DFT results

Crystal	Case	Method	Remark	Result
monoclinic (P21/c) Hf0.5Zr0.5O2 with Sc on 6.25% of the cation sites and compensating vacancies on 1.56% of the O sites	clamped to the polar phase's (001) plane at +3% biaxial strain, in its own lowest orientation, one quasi-random Hf15Zr15Sc2O63 cell	r²SCAN+rVV10	-	effective coordination number of O 3.4; mean bond length of O 2.138 Å
Ga-substituted polar orthorhombic Hf0.5Zr0.5O2 with Ga on 6.25% of cation sites and 1.56% of the O sites vacant to compensate it	εxx = εyy = +1% referred to the polar phase's (001) plane, this phase's own lowest-energy orientation, one SQS realization, Hf15Zr15Ga2O63	r²SCAN+rVV10	-	effective coordination number of O 3.3; mean bond length of O 2.124 Å
Al-doped antipolar orthorhombic Pbca Hf0.5Zr0.5O2 with 6.25% Al on the cation sites and 1.56% charge-compensating O vacancies on the O sites	εxx = εyy = 0% referred to the polar phase's (001) plane, this phase's own lowest-energy orientation, one SQS realization, Hf15Zr15Al2O63	r²SCAN+rVV10	-	effective coordination number of O 3.3; mean bond length of O 2.116 Å
tetragonal (P42/nmc) Hf0.75Zr0.25O2:La with La at a cation-site fraction of 6.25% and compensating V_O at an O-site fraction of 1.56%	zero external stress, random alloy modelled by one Hf23Zr7La2O63 SQS	r²SCAN+rVV10	the tetragonal cell is distorted, and is tetragonal only on average; the atoms moved further after the cell was relaxed, which leaves some stress	effective coordination number of O 3.3; mean bond length of O 2.148 Å
tetragonal (P42/nmc) Hf0.5Zr0.5O2 with Gd on 6.25% of the cation sites and compensating vacancies on 1.56% of the O sites	clamped to the polar phase's (001) plane at +1% biaxial strain, in its own lowest orientation, one quasi-random Hf15Zr15Gd2O63 cell	r²SCAN+rVV10	the tetragonal cell is distorted, and is tetragonal only on average	effective coordination number of O 3.2; mean bond length of O 2.144 Å
Pca2₁ ZrO2 with Y on 6.25% and Ta on 6.25% of the cation sites	(001)-oriented film at 0% biaxial strain, single Zr28Y2Ta2O64 special quasirandom structure	r²SCAN+rVV10	-	effective coordination number of O 3.4; mean bond length of O 2.141 Å
Si-substituted Pbca Hf0.5Zr0.5O2 (antipolar orthorhombic), Si/(all cations) = 6.25%	εxx = εyy = -3% referred to the polar phase's (001) plane, this phase's own lowest-energy orientation, one SQS realization, Hf15Zr15Si2O64	r²SCAN+rVV10	-	effective coordination number of O 3.2; mean bond length of O 2.088 Å
ZrO2 in the polar orthorhombic Pca2_1 structure with Y replacing 12.5% and Ge replacing 6.25% of the cations, charge-balanced by vacancies on 3.12% of the O sites	zero external stress, random alloy modelled by one Zr26Y4Ge2O62 SQS	r²SCAN+rVV10	the polar phase is strongly distorted	effective coordination number of O 3.1; mean bond length of O 2.110 Å
polar orthorhombic (Pca21) Hf0.5Zr0.5O2 with Y on 6.25% of the cation sites and compensating vacancies on 1.56% of the O sites	(001) film at -3% biaxial strain, one quasi-random Hf15Zr15Y2O63 cell	r²SCAN+rVV10	-	effective coordination number of O 3.4; mean bond length of O 2.115 Å
t-HfO2 (space group P42/nmc) co-doped with 12.5% Gd and 6.25% Ge on cation sites plus 3.12% compensating V_O per O site	zero external stress, random alloy modelled by one Hf26Gd4Ge2O62 SQS	r²SCAN+rVV10	the tetragonal cell is distorted, and is tetragonal only on average	effective coordination number of O 3.1; mean bond length of O 2.110 Å
tetragonal (P42/nmc) Hf0.5Zr0.5O2 with Er on 6.25% of the cation sites and compensating vacancies on 1.56% of the O sites	clamped to the polar phase's (111) plane at 0% biaxial strain, in its own lowest orientation, one quasi-random Hf15Zr15Er2O63 cell	r²SCAN+rVV10	-	effective coordination number of O 3.4; mean bond length of O 2.156 Å
tetragonal (P42/nmc) Hf0.5Zr0.5O2 doped with 6.25 at.% Ge (cation basis)	εxx = εyy = +1% referred to the polar phase's (001) plane, this phase's own lowest-energy orientation, one SQS realization, Hf15Zr15Ge2O64	r²SCAN+rVV10	the tetragonal cell is distorted, and is tetragonal only on average	effective coordination number of O 2.9; mean bond length of O 2.094 Å
tetragonal (P42/nmc) Hf0.5Zr0.5O2:Sr with Sr at a cation-site fraction of 3.12% and compensating V_O at an O-site fraction of 1.56%	εxx = εyy = +1% referred to the polar phase's (001) plane, this phase's own lowest-energy orientation, one SQS realization, Zr16Hf15SrO63	r²SCAN+rVV10	the tetragonal cell is distorted, and is tetragonal only on average	effective coordination number of O 3.2; mean bond length of O 2.133 Å
La-doped antipolar orthorhombic Pbca Hf0.5Zr0.5O2 with 6.25% La on the cation sites and 1.56% charge-compensating O vacancies on the O sites	εxx = εyy = -1% referred to the polar phase's (001) plane, this phase's own lowest-energy orientation, one SQS realization, Hf15Zr15La2O63	r²SCAN+rVV10	-	effective coordination number of O 3.4; mean bond length of O 2.138 Å
m-HfO2 (space group P21/c) with substitutional Al at 12.5% and Si at 6.25% of cation sites plus charge-compensating vacancies at 3.12% of O sites	zero external stress, random alloy modelled by one Hf26Al4Si2O62 SQS	r²SCAN+rVV10	-	effective coordination number of O 2.9; mean bond length of O 2.021 Å
non-polar orthorhombic (Pbcn) Hf0.5Zr0.5O2 with Gd on 6.25% of the cation sites and F on 3.12% of the anion sites	stress-free, one quasi-random Hf15Zr15Gd2O62F2 cell	r²SCAN+rVV10	-	effective coordination number of O 2.9; mean bond length of O 2.090 Å; effective coordination number of F 2.8; mean bond length of F 2.252 Å
monoclinic (P21/c) ZrO2 with Gd on 3.12% of the cation sites and Ta on 3.12% of the cation sites	stress-free, one quasi-random Zr30GdTaO64 cell	r²SCAN+rVV10	-	effective coordination number of O 3.4; mean bond length of O 2.142 Å
Gd-substituted polar orthorhombic Hf0.5Zr0.5O2 with Gd on 12.5% of cation sites and 3.12% of the O sites vacant to compensate it	(001)-oriented film at 0% biaxial strain, single Hf14Zr14Gd4O62 special quasirandom structure	r²SCAN+rVV10	-	effective coordination number of O 3.3; mean bond length of O 2.146 Å
tetragonal (P42/nmc) Hf0.5Zr0.5O2 doped with 6.25 at.% Ti (cation basis)	εxx = εyy = -3% referred to the polar phase's (001) plane, this phase's own lowest-energy orientation, one SQS realization, Hf15Zr15Ti2O64	r²SCAN+rVV10	the tetragonal cell is distorted, and is tetragonal only on average	effective coordination number of O 3.1; mean bond length of O 2.099 Å
polar orthorhombic (Pca21) Hf0.5Zr0.5O2 with Si on 3.12% of the cation sites	stress-free, one quasi-random Zr16Hf15SiO64 cell	r²SCAN+rVV10	-	effective coordination number of O 3.3; mean bond length of O 2.111 Å
aluminum and niobium co-doped HfO2, monoclinic P21/c polymorph, 6.25% and 6.25% of cation sites respectively	εxx = εyy = -2% referred to the polar phase's (001) plane, this phase's own lowest-energy orientation, one SQS realization, Hf28Al2Nb2O64	r²SCAN+rVV10	-	effective coordination number of O 3.3; mean bond length of O 2.089 Å
Mg-substituted polar orthorhombic Hf0.5Zr0.5O2 with Mg on 6.25% of cation sites and 3.12% of the O sites vacant to compensate it	zero external stress, random alloy modelled by one Hf15Zr15Mg2O62 SQS	r²SCAN+rVV10	-	effective coordination number of O 3.4; mean bond length of O 2.129 Å
tetragonal (P42/nmc) Hf0.25Zr0.75O2 doped with 3.12 at.% Ce (cation basis)	zero external stress, random alloy modelled by one Zr24Hf7CeO64 SQS	r²SCAN+rVV10	-	effective coordination number of O 3.3; mean bond length of O 2.157 Å
Li+Sc co-substituted ZnO in the zinc blende structure (cation site fractions: Li 25%, Sc 25%)	zero external stress, random alloy modelled by one Zn24Li12Sc12O48 SQS	r²SCAN+rVV10	-	effective coordination number of O 3.9; mean bond length of O 1.976 Å